{"formula": "AlGa2P2Sb", "sg": "Cm, monoclinic", "case": "under biaxial strain of +2% in the (100) plane, other dimensions fixed", "xc": "r²SCAN", "mean distance to the nearest neighbour [Å]": 2.434, "shortest distance from Sb to its first shell of neighbours [Å]": 2.626, "longest distance from Sb to its first shell of neighbours [Å]": 2.678}
{"formula": "Mo3As", "sg": "Pm-3n, cubic", "case": "lattice parameters set to Nb3As values", "xc": "r²SCAN", "mean distance to the nearest neighbour [Å]": 2.638, "mean distance from the Mo site to its 14 nearest neighbours [Å]": 2.978}
{"formula": "Fr5CuO2Te", "sg": "P4/mmm, tetragonal", "case": "under biaxial strain of -3% in the (110) plane, other dimensions fixed", "xc": "HSE06", "mean distance to the nearest neighbour [Å]": 2.707, "shortest distance from Cu to its first shell of neighbours [Å]": 1.786, "longest distance from Cu to its first shell of neighbours [Å]": 1.786}
{"formula": "Na2HgSiS4", "sg": "I-42m, tetragonal", "case": "ε = -4.5% along [110], all other strain components zero", "xc": "HSE06", "mean distance to the nearest neighbour [Å]": 2.311, "shortest distance from Na to its first shell of neighbours [Å]": 2.678, "longest distance from Na to its first shell of neighbours [Å]": 2.679}